DFT results

glassy Ga2O3, one Ne atom, most stable location in one simulation box, center-to-nearest-atom distance in undisturbed glass: 2.41 Å, shortest contact: Ne···O 2.54 Å
functional: rev-vdW-DF2 on r²SCAN+rVV10 geometries
remark: not checked against measurements; a learned potential made the glass
solution energy (from the free gas, negative if bound): 0.32 eV

titanium boride TiB2 (P6/mmm), Re at an interstitial site
functional: RPBE on r²SCAN geometries
remark: not checked against measurements; may not be converged with the cell's size; it pushes an atom of B off its site
solution energy (against bulk Re): 12.36 eV

interstitial V in amorphous Si3N4, +3 charge state, Fermi level at the middle of the gap, averaged over supercells using the most stable site in each
functional: r2SCAN
remark: not checked against measurements; a learned potential made the glass; the guest binds to a flaw of the glass in some cells
solution energy (against bulk V): 2.17 eV
solution energy (against a free V atom): -2.48 eV

vanadium nitride V2N (P-31m), Ag at the N position, lowest-energy inequivalent site
functional: RPBE on r²SCAN geometries
remark: not checked against measurements
solution energy (against bulk Ag and N2): 8.12 eV

titanium tantalum nitride TiTaN2 (I41/amd), F at a vacancy trap on the N sublattice, F next to 3 Ta, 3 Ti and 12 N, vacancy formation included, F from HF releasing H2, removed N referenced to the pure element
functional: r2SCAN
remark: not checked against measurements; the real crystal is probably full of vacancies, unlike this ideal one
solution energy (without zero-point energy): 2.44 eV
solution energy (with zero-point energy): 2.37 eV

Al (Fm-3m), Br at a vacancy trap site, Br coordinated by 12 Al, vacancy formation energy included, Br referenced to gas-phase Br2
functional: r²SCAN+rVV10 on rescaled r²SCAN geometries
remark: not checked against measurements
solution energy (without zero-point energy): 2.02 eV
solution energy (with zero-point energy from r2SCAN): 2.03 eV

Ni2Al3 (P-3m1), interstitial B, most stable site, B takes a site of Ni and pushes that atom out, B next to 8 Al and 3 Ni, host Ni displaced off the lattice sites, B taken from α-rhombohedral B
functional: r2SCAN
remark: not checked against measurements; the lowest interstitial has a host atom off its site, which may take a high barrier to reach; in the undisturbed crystal it would dissolve less, bind to vacancies more strongly and perhaps move faster
solution energy (without zero-point energy): 1.72 eV

molybdenum carbide Mo2C (Pbcn), Ca at the Mo position
functional: optB86b-vdW on r²SCAN geometries
remark: not checked against measurements
solution energy (against bulk Ca and bulk Mo): 1.61 eV

amorphous porous organosilicate (SiCOH) with a 2:3 molar ratio of methyl groups to silicon (Si27C18O45H54 structural model), one NO molecule, most stable location in one simulation box, center-to-nearest-atom distance in undisturbed glass: 2.82 Å, shortest contact: N···H 2.67 Å
functional: PBE0-D3(BJ) on r²SCAN+rVV10 geometries
remark: not checked against measurements; the glass is a bond-switching model; the search can miss sites where the gas takes an electron or reacts
solution energy (from the free gas, negative if bound): -0.21 eV

single W impurity in hydrogenated a-SiC with 42% H, +2 charge state, Fermi level at the middle of the gap, averaged over supercells using the most stable site in each
functional: DD-PBE0 on r²SCAN geometries
remark: not checked against measurements; the glass is a bond-switching model
solution energy (against a free W atom): -1.85 eV

zirconium silicide ZrSi2 (Cmcm), Mg at the Zr position
functional: optB86b-vdW on r²SCAN geometries
remark: not checked against measurements
solution energy (against bulk Mg and bulk Zr): 2.76 eV

TaSi2 (P6222), interstitial Ir
functional: PBEsol on r²SCAN geometries
remark: not checked against measurements
solution energy (against bulk Ir): 2.74 eV

rhodium silicide RhSi (Pnma), Mn at the Si position
functional: RPBE on r²SCAN geometries
remark: not checked against measurements
solution energy (against bulk Mn and bulk Si): 2.17 eV

HfC (Fm-3m), Ti on Hf's site
functional: PBEsol on r²SCAN geometries
remark: not checked against measurements
solution energy (against bulk Ti and bulk Hf): 0.56 eV

titanium aluminum nitride TiAlN2 (I41/amd), In at the Al position, alloy with an ordered atomic arrangement
functional: optB86b-vdW on r²SCAN geometries
remark: not checked against measurements
solution energy (against bulk In and bulk Al): 4.74 eV

interstitial Rh atom in sp²-bonded a-BN, +1 charge state, Fermi level at the middle of the gap, averaged over supercells using the most stable site in each
functional: PBEsol on r²SCAN geometries
remark: not checked against measurements; the glass is a bond-switching model; the guest binds to a flaw of the glass in some cells; the glass settled further in some cells
solution energy (against bulk Rh): 1.63 eV
solution energy (against a free Rh atom): -5.04 eV